BaSrTa2N2O4 (space group I-42m); MACE-MPA-0 (machine-learned potential) (remark: doubtful: the cell and its end members may not have kept one structure); energy of mixing from SrTaNO2 and BaTaNO2 in the I4/mcm structure: 13.01 meV/atom